Computed values

Calculations on zinc-blende GaAs in F-43m with DFT-PBEsol yield a length of lattice vector a of 5.690 angstrom, a calculated density of 5.216 g/cm³, an average nearest-neighbor distance of 2.464 angstrom, a shortest As–neighbor distance in the first coordination shell of 2.464 angstrom and a longest As–neighbour distance in the first coordination sphere of 2.464 angstrom. Experiment gives it a = 5.65 Å (300 K) and a density of 5.318 g/cm³ (cubic, 300 K). Calculations on InScN2 in P-4m2 (-0.5% biaxial strain parallel to (001)) with DFT-PBEsol yield a length of lattice vector a of 3.476 angstrom, a lattice constant c of 4.870 angstrom, a calculated density of 5.298 g/cm³, an average nearest-neighbor distance of 2.105 angstrom, a shortest N–neighbor distance in the first coordination shell of 2.086 angstrom and a longest N–neighbour distance in the first coordination sphere of 2.159 angstrom.